Computed values

rhombohedral Ag-Au-Cd compound AgAu2Cd4 (R-3m)
functional: r²SCAN
density of states at the Fermi level: 0.29 per eV per atom

monoclinic barium lead protactinium sulfide (Ba2PbPaS6) (P21/c)
functional: r2SCAN+rVV10
density of states at the Fermi level: 0.42 per eV per atom

Ni3Pd2Pt3 (C2/m)
functional: r²SCAN
density of states at the Fermi level: 0.75 per eV per atom

La2Pt6AlGe (C2/m)
functional: r²SCAN
density of states at the Fermi level: 0.32 per eV per atom

LaAu4Ga (Cmcm)
functional: r²SCAN
density of states at the Fermi level: 0.42 per eV per atom

BaAu4In (C2/m)
functional: r²SCAN
density of states at the Fermi level: 0.31 per eV per atom

rhombohedral tin bismuth arsenide (SnBiAs2) (R3m)
functional: r2SCAN+rVV10
density of states at the Fermi level: 0.51 per eV per atom

orthorhombic Ba-Pt-Zn compound Ba3Pt2Zn3 (Cmcm)
functional: r²SCAN
density of states at the Fermi level: 0.57 per eV per atom

Sc2Fe5AlB2 (P4/mbm)
functional: r²SCAN
density of states at the Fermi level: 0.48 per eV per atom

orthorhombic Sr-Au-Sn compound Sr3Au2Sn3 (Cmcm)
functional: r²SCAN
density of states at the Fermi level: 0.40 per eV per atom

hexagonal Ca-Au-Ga compound Ca2Au3Ga6 (P-62m)
functional: r²SCAN
density of states at the Fermi level: 0.32 per eV per atom

tetragonal Nb-Co-Ir compound Nb2CoIr9 (P4/mmm)
functional: r²SCAN
density of states at the Fermi level: 0.59 per eV per atom

orthorhombic Co-Be compound CoBe2 (Cmcm)
functional: r²SCAN
density of states at the Fermi level: 0.30 per eV per atom

monoclinic magnesium zinc silicide (Mg17Zn11Si) (Cm)
functional: r²SCAN
density of states at the Fermi level: 0.34 per eV per atom

monoclinic Ca-Pt-Sn compound Ca2PtSn (P21/m)
functional: r²SCAN
density of states at the Fermi level: 0.36 per eV per atom

Ag5F8 (C2/m)
functional: r²SCAN
density of states at the Fermi level: 0.23 per eV per atom

TiMo3Fe8 (P3m1)
functional: r²SCAN
density of states at the Fermi level: 0.71 per eV per atom

MnFe3 (Fm-3m)
functional: r²SCAN
density of states at the Fermi level: 0.85 per eV per atom

monoclinic La-Ir-Zn compound LaIrZn11 (C2/m)
functional: r²SCAN
density of states at the Fermi level: 0.29 per eV per atom

monoclinic Y3GeTe2 (C2/m)
functional: r2SCAN+rVV10
density of states at the Fermi level: 0.33 per eV per atom

hexagonal vanadium gallium tin carbide (V4GaSnC2) (P-6m2)
functional: r²SCAN
density of states at the Fermi level: 0.59 per eV per atom

rhombohedral potassium palladium arsenide (K3Pd3As2) (R-3m)
functional: r2SCAN+rVV10
density of states at the Fermi level: 0.39 per eV per atom

tetragonal La-Y-Cu-Sn compound LaYCu4Sn4 (P4mm)
functional: r²SCAN
density of states at the Fermi level: 0.32 per eV per atom

cubic cobalt gold telluride (Co2AuTe4) (Fd-3m)
functional: r²SCAN
density of states at the Fermi level: 0.32 per eV per atom

tetragonal Np-Pd-In compound Np2Pd2In (P4/mbm)
functional: r²SCAN
density of states at the Fermi level: 0.54 per eV per atom

monoclinic scandium tin antimonide (Sc6SnSb5) (C2/m)
functional: r2SCAN+rVV10
density of states at the Fermi level: 0.22 per eV per atom

tetragonal Th-Au compound Th2Au (I4/mcm)
functional: r²SCAN
density of states at the Fermi level: 1.14 per eV per atom

Y3Pt2 (P4/mbm)
functional: r²SCAN
density of states at the Fermi level: 0.54 per eV per atom

LaIr4Zn8 (I4/mmm)
functional: r²SCAN
density of states at the Fermi level: 0.34 per eV per atom

alpha-Hf
functional: r²SCAN
density of states at the Fermi level: 0.62 per eV per atom

tetragonal Fe-Al compound Fe3Al4 (I4/mmm)
functional: r²SCAN
density of states at the Fermi level: 0.38 per eV per atom

La5Sb2NSe (P4/mmm)
functional: r2SCAN+rVV10
density of states at the Fermi level: 0.75 per eV per atom